Computed values

HSE06 hybrid DFT gives Ni3 Si1(100) (space group I4/mmm, No. 139) (5.2 Å thin film) an E$_{vac}$ − E$_F$ of 4.8 eV.
vdW-DF-cx gives the (100) surface of Ba2LaRh (space group P4/nmm) (8.2 Å film) an E$_{vac}$ − E$_F$ of 0.9 eV.
r2SCAN+rVV10 predicts that the (111) surface of Sc6Ga2N (space group Fm-3m) (15.0 Å film) has an E$_{vac}$ − E$_F$ of 3.9 eV.
rev-vdW-DF2 predicts that the (010) surface of MgOsO4 (space group Cmmm) (16.2 Å film) has an E$_{vac}$ − E$_F$ of 6.0 eV.
r2SCAN+SOC gives Rh1 Ru1 Ti1 Zn1(110) (space group P4mm, No. 99) (8.6 Å thin film) an E$_{vac}$ − E$_F$ of 4.6 eV.
r2SCAN+rVV10 predicts that Al3 Ni1 Pt1 Ru1(110) (space group P4mm, No. 99) (4.3 Å thin film) has an E$_{vac}$ − E$_F$ of 4.9 eV.
HSE06 hybrid DFT gives Ir1 Ru3(100) (space group Pmmn, No. 59) (6.4 Å thin film) an E$_{vac}$ − E$_F$ of 5.3 eV.
HISS gives Ag1 In1(100) (space group P2$_1$/m, No. 11) (13.0 Å thin film) an E$_{vac}$ − E$_F$ of 4.1 eV.
BEEF-vdW predicts that Fe2 Si1(101) (space group P4/mmm, No. 123) (10.5 Å thin film) has an E$_{vac}$ − E$_F$ of 4.6 eV.
DFT (PBEsol) gives Mg2 Si1(10$\bar{1}$0) (space group P$\bar{6}$2m, No. 189) (18.2 Å thin film) an E$_{vac}$ − E$_F$ of 3.7 eV.
EV93 predicts that the (100) surface of Co3Si (space group I4/mmm) (3.5 Å film) has an E$_{vac}$ − E$_F$ of 4.0 eV.
r2SCAN meta-GGA gives Ca1 Sr2(110) (space group I4/mmm, No. 139) (5.8 Å thin film) an E$_{vac}$ − E$_F$ of 2.5 eV.
r2SCAN+SOC gives Ba3 Cu1 In1(110) (space group C2/m, No. 12) (8.4 Å thin film) an E$_{vac}$ − E$_F$ of 2.1 eV.
DFT (PBEsol) gives Ag2 Ca4 Ga1 Zn1(11$\bar{2}$0) (space group R$\bar{3}$m, No. 166) (12.8 Å thin film) an E$_{vac}$ − E$_F$ of 3.1 eV.
HSE06 hybrid DFT gives Al1 Co3 Ga2(110) (space group P4/mmm, No. 123) (4.0 Å thin film) an E$_{vac}$ − E$_F$ of 4.3 eV.
r2SCAN meta-GGA gives Ba1 In1 Pt2 Sn1(010) (space group P2$_1$/m, No. 11) (9.3 Å thin film) an E$_{vac}$ − E$_F$ of 3.6 eV.
r2SCAN+rVV10 predicts that Ag1 Ba2 Sr1(010) (space group Pnma, No. 62) (16.6 Å thin film) has an E$_{vac}$ − E$_F$ of 2.4 eV.
DFT (PBEsol) gives Au2 Ba1 Bi1 Sb1(100) (space group P4/nmm, No. 129) (7.4 Å thin film) an E$_{vac}$ − E$_F$ of 4.0 eV.
DFT (PBEsol) predicts that the (100) surface of Ag2Al (space group C2/m) (9.9 Å film) has an E$_{vac}$ − E$_F$ of 4.4 eV.
BEEF-vdW gives Al4 Cu2 Ti3(001) (space group C2/m, No. 12) (6.8 Å thin film) an E$_{vac}$ − E$_F$ of 4.4 eV.
r2SCAN meta-GGA gives Al1 Co1 Nb1(100) (space group Pnma, No. 62) (12.1 Å thin film) an E$_{vac}$ − E$_F$ of 4.3 eV.
MS0 predicts that Al1 Ba1 Si2 Zn1(100) (space group I$\bar{4}$m2, No. 119) (4.4 Å thin film) has an E$_{vac}$ − E$_F$ of 3.2 eV.
vdW-DF-cx predicts that Nb2 Si10 Ta1 W2(010) (space group Fmmm, No. 69) (8.0 Å thin film) has an E$_{vac}$ − E$_F$ of 4.4 eV.
DFT (PBEsol) gives Ag4 Cu1 In1(010) (space group Amm2, No. 38) (8.8 Å thin film) an E$_{vac}$ − E$_F$ of 4.2 eV.